Simulation summary

the aqueous cleavage of the Si-O bond of SiF3-OSi(OH)3 (a cluster model of SiO2) by acid hydrolysis with H3O⁺, 3 further explicit waters, etchant at 1 mol/L, associative path
functional: DLPNO-CCSD(T)/CBS//B3LYP-D4 plus ωB97M-V/SMD solvation
remark: this method missed its lab check; probably too high, as the hydronium must stay beside the bond
effective activation Gibbs energy at 25 °C (maximum rise above the lowest preceding minimum, reactants included): 83.1 kJ mol⁻¹
log10 of the Eyring rate constant per bond (s⁻¹) at 25 °C and 1 M etchant: -1.8

breaking of the Si-O bond in a cluster model of SiO2, Si(OH)3-OSi(OH)3, on reaction with HF2⁻ in the aqueous phase, extra explicit waters: 3, etchant: 1 M, mechanism: associative, path: alternative to the lowest found
functional: DLPNO-CCSD(T)/CBS//B3LYP-D4 plus ωB97M-V/SMD solvation
remark: this method missed its lab check
effective activation Gibbs energy at 25 °C (maximum rise above the lowest preceding minimum, reactants included): 51.6 kJ mol⁻¹

Si–O bond cleavage in SiF3-OSi(CH3)3 (silylated oxide or low-k film cluster model) by HF2⁻ in aqueous solution, 3 extra explicit H2O, [etchant] = 1 M, associative pathway
functional: r2SCAN-D4/SMD//B3LYP-D4
remark: this method missed its lab check; rough, as its top isn't a saddle
effective activation Gibbs energy at 25 °C (maximum rise above the lowest preceding minimum, reactants included): 27.8 kJ mol⁻¹
log10 of the Eyring rate constant per bond (s⁻¹) at 25 °C and 1 M etchant: 7.9

rupture of the Si–N linkage of SiF3–NH2 (a molecular model of silicon nitride) by HF and H3O⁺ acting together in water, 3 further explicit waters, etchant at 1 mol/L, its parts already together, a second alternative to the lowest path found, associative path
functional: ωB97M-V/C-PCM//B3LYP-D4
remark: this method missed its lab check; rough, as a constrained structure stands in for a saddle; ωB97M-V's Si-N barriers are far below those from measured etch rates
effective activation Gibbs energy at 25 °C (maximum rise above the lowest preceding minimum, reactants included): 72.2 kJ mol⁻¹

HF-promoted aqueous hydrolysis of the Si–H bond in a Si(SiH3)3-H cluster representing silicon, extra explicit waters: 3, etchant: 1 M, mechanism: direct (no adduct), path: alternative to the lowest found
functional: ωB97M-V/SMD//B3LYP-D4
remark: this method missed its lab check
effective activation Gibbs energy at 25 °C (maximum rise above the lowest preceding minimum, reactants included): 148.4 kJ mol⁻¹

aqueous cleavage of the Si-O bond of SiF3-OSO2OH (a cluster model of SiO2 in sulfuric acid) by HF, extra explicit waters: 3, etchant: 1 M, mechanism: associative, path: alternative to the lowest found
functional: ωB97M-V/C-PCM//B3LYP-D4
remark: this method missed its lab check
effective activation Gibbs energy at 25 °C (maximum rise above the lowest preceding minimum, reactants included): 28.6 kJ mol⁻¹

aqueous cleavage of the As-O bond of As(OH)2-OAs(OH)2 (a cluster model of the native oxide of a III-V compound of As) by water, associative route in pure H₂O, 3 explicit waters in addition to the reactants
functional: ωB97M-V/SMD//B3LYP-D4
remark: this method missed its lab check
effective activation Gibbs energy at 25 °C (maximum rise above the lowest preceding minimum, reactants included): 83.0 kJ mol⁻¹
log10 of the Eyring rate constant per bond (s⁻¹) in pure water at 25 °C: -1.7

aqueous-phase scission of the niobium–oxygen bond in NbO(OH)2-ONbO(OH)2 (a molecular model for Nb2O5) by the F⁻ ion, microsolvated by 3 extra waters, 1 mol/L etchant, metal binds the entering ligand first
functional: PBE0-D3(BJ)/SMD//B3LYP-D4
remark: this method missed its lab check; the metal has fewer neighbors than in many solids, so may react far more easily than its film; the metal may hold too few waters; ωB97M-V's barriers on metals are below measured ones; forms with a further bridge, which can be much lower, were left out
effective activation Gibbs energy at 25 °C (maximum rise above the lowest preceding minimum, reactants included): 42.4 kJ mol⁻¹
log10 of the Eyring rate constant per bond (s⁻¹) at 25 °C and 1 M etchant: 5.4

breaking of the silicon-silicon bond in SiF3-Si(SiH3)3 (a molecular model of silicon) by the OH⁻ ion in water, 3 extra explicit H2O, [etchant] = 1 M, associative pathway
functional: PBE0-D3(BJ)/SMD//B3LYP-D4
remark: this method missed its lab check
effective activation Gibbs energy at 25 °C (maximum rise above the lowest preceding minimum, reactants included): 46.6 kJ mol⁻¹
log10 of the Eyring rate constant per bond (s⁻¹) at 25 °C and 1 M etchant: 4.6

aqueous cleavage of the Si-O bond of Si(C3H7)(OH)2-OSiH3 (a cluster model of a low-k film or a silane's monolayer) by acid hydrolysis with H3O⁺, 3 extra explicit H2O, [etchant] = 1 M, associative pathway
functional: r2SCAN-D4/SMD//B3LYP-D4
remark: this method missed its lab check; probably too high, as the hydronium must stay beside the bond
effective activation Gibbs energy at 25 °C (maximum rise above the lowest preceding minimum, reactants included): 88.9 kJ mol⁻¹
log10 of the Eyring rate constant per bond (s⁻¹) at 25 °C and 1 M etchant: -2.8

aqueous oxidation of the Si-H bond of SiH(SiH3)2-H (a cluster model of silicon) by H2O2 with H3O⁺, extra explicit H2O: 3, etchant: 1 M and preassociated, oxidation: single-step
functional: DLPNO-CCSD(T)/CBS//B3LYP-D4 plus ωB97M-V/SMD solvation
remark: this method missed its lab check
effective activation Gibbs energy at 25 °C (maximum rise above the lowest preceding minimum, reactants included): 132.0 kJ mol⁻¹
log₁₀(k_TST/s⁻¹) per bond (25 °C, [preassociated etchant] = 1 M): -10.3

the aqueous cleavage of the Si-N bond of Si(NH2)3-NHSiH3 (a cluster model of silicon nitride) by HF with HCl, 3 further explicit waters, etchant at 1 mol/L, its parts already together, an alternative to the lowest path found, associative path
functional: ωB97M-V/SMD//B3LYP-D4
remark: this method missed its lab check; ωB97M-V's Si-N barriers are far below those from measured etch rates
effective activation Gibbs energy at 25 °C (maximum rise above the lowest preceding minimum, reactants included): 54.4 kJ mol⁻¹